Simulation summary

According to rev-vdW-DF2//r²SCAN+rVV10, RuCp2 adsorbed on bare α-quartz SiO2(0001), closed by siloxane bridges (molecular adsorption, coverage 0.70 nm⁻²) (remark: not checked against measurements) has an adsorption energy (negative if bound) of -0.40 eV.